## PtRhW (space group Imm2), (010) face, 9.7 Å film
DFT (PBEsol) results
surface formation energy: 3.50 J m⁻²